DFT results

| compound | method | remark | result |
|---|---|---|---|
| surface reaction cyclo[C(CH(CH<sub>3</sub>)<sub>2</sub>)CH(O)CHC(CH<sub>2</sub>)CHCH](a) → cyclo[C(C(CH<sub>3</sub>)<sub>2</sub>)CH(O)CHC(CH<sub>2</sub>)CHCH](a) + H(a) on the Ru(0001) facet | rev-vdW-DF2 | this method missed its lab check | forward activation barrier from the adsorbed reactant 0.76 eV |
| BF<sub>3</sub>(a) → BF<sub>2</sub>(a) + F(a) on the Mo(110) facet | optB88-vdW//rev-vdW-DF2 | the same calculation in rev-vdW-DF2 missed its lab check | forward activation barrier from the adsorbed reactant 0.35 eV; apparent activation energy relative to the gas-phase reactant -0.31 eV |